Calculated properties

Compound, Space group, Case, Method, Remark, Result
isolated neutral Zn–Re atom pair, -, "state: lowest found, energy reference: free atoms", scalar-relativistic MP2, "not checked against measurements; lacks spin-orbit coupling, which matters here", E_int at R = 2 Å 2.778 eV; E_int at R = 2.2 Å 1.393 eV; E_int at R = 2.4 Å 0.688 eV; E_int at R = 2.6 Å 0.292 eV
non-crystalline Si₃N₄ with 4.3 surface NH₂ and 4.3 surface NH per square nanometer, -, "reaction Mo(CO)6 → Mo(CO)5* + CO at a full inhibitor layer of HCOOH (bound by HCOOH + NH2* → CHO2* + NH3; 4.3 per nm²), less one molecule per cell,, lateral cell area 1.16 nm², under 10 Pa of gas", transition-state theory on rev-vdW-DF2//r²SCAN+rVV10, not checked against measurements; its edge-sharing tetrahedra may be unusually reactive; one patch of a glass that a learned potential made; the slab has a lower form; with estimated vibrations, "lg(r_net / s⁻¹) per site, competing pathways excluded, T = 150 °C -10.7; lg(r_net / s⁻¹) per site, competing pathways excluded, T = 250 °C -8.6; lg(r_net / s⁻¹) per site, competing pathways excluded, T = 350 °C -7.2"
reaction Ru(tmm)(CO)3* + O* → Ru(CH2C(CH)CH2)(CO)3* + OH* on Ru(10-15), -, tmm: trimethylenemethane, r²SCAN+rVV10//rev-vdW-DF2, "the same calculation in rev-vdW-DF2 missed its lab check; a lower path, on which other bonds change too, may exist; only an estimate, as no saddle converged", activation barrier from reactants adsorbed at infinite separation 1.68 eV
SiH₄ adsorbed on C49 TiSi₂(021) with Si termination (a < c < b setting), -, -, RPBE//rev-vdW-DF2, the same calculation in rev-vdW-DF2 missed its lab check, adsorbate binding energy (negative = attractive) 0.32 eV
gaseous Si(NMe2)(OH), -, name: (dimethylamido)(hydroxo)silicon, ωB97M-V//ωB97X-D3(BJ), -, Si 3s contribution to the orbital from which the electron is removed in vertical ionisation 39 %; Si 3p contribution to the orbital from which the electron is removed in vertical ionisation 33 %; O 2p contribution to the orbital from which the electron is removed in vertical ionisation 13 %; N 2p contribution to the orbital from which the electron is removed in vertical ionisation 5 %; root-mean-square (RMS) radius of the orbital from which the electron is removed in vertical ionization 1.6 angstrom
Ta vacancy in a stack of amorphous Al2O3 between TaN(001) electrodes with 4.8 more O per nm², -, "in the interfacial atomic layer of the electrode at interface 1, 5 N and 1 O nearest neighbours, areal density 8.0×10¹³ cm⁻²", PBEsol, one site in one model; only its sign was checked against measurements, "change in n-type Schottky barrier height, ΔSBH_n (positive with rising EWF) 0.25 eV"
amorphous SiO₂ surface bearing 4.1 OH groups per nm², -, "reaction O-[C3H9Si]* + Zr(NMe2)4 → O-Zr(NMe2)3* + [C3H9Si]NMe2 (Zr(NMe2)4 = tetrakis(dimethylamido)zirconium) at a full inhibitor layer of (dimethylamino)trimethylsilane (bound by SiMe3(NMe2) + H* → SiC3H9* + C2H7N; 2.8 per nm²), lateral cell area: 1.45 nm²", rev-vdW-DF2//r²SCAN+rVV10, not checked against measurements; one patch of a glass that a learned potential made; the slab has a lower form, "ΔETS (vs. separated reactants) 1.68 eV; Ea from the adsorbed state 2.28 eV; reaction energy to the adsorbed products, relative to the separated reactants 0.40 eV; ΔE, separated reactants → separated products -0.52 eV"
Mo(110) with a terrace Cl coverage of 5.4 nm⁻², -, "etch step *MoOCl2 + *Cl → MoOCl3(g) (the Mo is an adatom, and takes Cl from the terrace), lateral cell area of 1.12 nm²", RPBE//r²SCAN+rVV10, not checked against measurements, reaction energy to the adsorbed product in its lowest form found -0.02 eV
gallium nitride, -, "Pt_Ga, charge state 0, 3 unpaired spins, defect concentration 1e20 cm⁻³", PBEsol (partly with r²SCAN force constants) + T-matrix and Boltzmann transport, the same calculation in r2SCAN missed its lab check; leaves out scattering by the defect's spin or reorientation, mean inverse phonon lifetime at 1 THz from defect-induced force-constant changes alone 0.059 ns⁻¹; mean inverse phonon lifetime at 1.5 THz from defect-induced force-constant changes alone 0.39 ns⁻¹; mean inverse phonon lifetime at 2 THz from defect-induced force-constant changes alone 2.1 ns⁻¹; mean inverse phonon lifetime at 3 THz from defect-induced force-constant changes alone 140 ns⁻¹; mean inverse phonon lifetime at 4 THz from defect-induced force-constant changes alone 49 ns⁻¹; mean inverse phonon lifetime at 6 THz from defect-induced force-constant changes alone 49 ns⁻¹
elementary step RhCl(PF₃)₂* + Si* → Rh(PF₃)₂* + SiCl* on Rh(211), -, -, r²SCAN+rVV10//rev-vdW-DF2, "the same calculation in rev-vdW-DF2 missed its lab check; a bond is so stretched that an adsorbate may be little more than its pieces; the barrier may be far too high, as the path may not begin at the reactant's lowest pose; only an estimate, as no saddle converged; the slab's lower magnetic state isn't used; further bonds break past the saddle", activation barrier from reactants adsorbed at infinite separation 1.33 eV
Al, Fm-3m, "cleavage through a sheet of La on Al sites in the (111) plane, 3.63 La per nm² or 1 per 4 primitive cells of the plane, neutral cell, cut between atomic planes 2.30 Å apart", r²SCAN+rVV10 on r²SCAN geometries, not checked against measurements; the guests by themselves already part the crystal, "W_sep(with La) − W_sep(pure) per La atom for rigid cleavage -0.46 eV; ideal cleavage strength (rigid separation, estimated at the opening where the r2SCAN stress peaks) 8.28 GPa; relative change in maximum cleavage stress with respect to the pristine crystal, estimated at the separation where the r²SCAN traction peaks -40.9 %"
aluminum nitride, -, "N_Al, total magnetic moment 1 μB for q = +3 and 0 μB for q = +2, metastable configuration at q = +2", HSE06, such values missed their lab check, "lattice relaxation energy in charge state +3, starting from the relaxed structure of charge state +2 0.86 eV; S (q = +3, from the q = +2 geometry) 14; effective phonon frequency ħΩ for charge state +3 in the +3/+2 configuration coordinate diagram 55 meV; lattice relaxation energy in charge state +2, starting from the relaxed structure of charge state +3 0.88 eV; S (q = +2, from the q = +3 geometry) 14; effective phonon frequency ħΩ for charge state +2 in the +3/+2 configuration coordinate diagram 58 meV"
silicon, -, "Rh_Si, defect charge +1, concentration 1e20 cm⁻³, carrier-phonon scattering not included", r²SCAN + T-matrix and Boltzmann transport, this method missed its lab check on dopants that give free carriers, average inverse phonon lifetime due to defects at 1 THz 0.28 ns⁻¹; average inverse phonon lifetime due to defects at 1.5 THz 2.0 ns⁻¹; average inverse phonon lifetime due to defects at 2 THz 13 ns⁻¹; average inverse phonon lifetime due to defects at 3 THz 220 ns⁻¹; average inverse phonon lifetime due to defects at 4 THz 82 ns⁻¹; average inverse phonon lifetime due to defects at 6 THz 94 ns⁻¹
gaseous S(OH), -, name: hydroxosulfur, binary-encounter-Bethe (BEB) theory on Hartree-Fock orbitals with an ωB97M-V threshold, not checked against measurements, total electron-impact ionization cross section at 70 eV 5.11 Å²; total electron-impact ionization cross section at 100 eV 4.99 Å²; total electron-impact ionization cross section at 200 eV 4.00 Å²; total electron-impact ionization cross section at 500 eV 2.37 Å²; total electron-impact ionization cross section at 1000 eV 1.44 Å²
cubic nickel monoaluminide, Pm-3m, "freestanding [100]-oriented nanowire, 1.29 nm in diameter,, 32 atoms per unit cell, composition Al₁₆Ni₁₆", r²SCAN, this method missed its lab check on elements' work functions, work function 4.41 eV
gas-phase dissociative ionization e⁻ + CH2(SiMe3)2 → (CH3)2SiCH2Si(CH3)3⁺ (rearranged) + CH3 + 2 e⁻, -, parent molecule: bis(trimethylsilyl)methane, PBE0-D3(BJ)//ωB97X-D3(BJ), not checked against measurements, reaction threshold energy from thermochemistry at 0 K 9.42 eV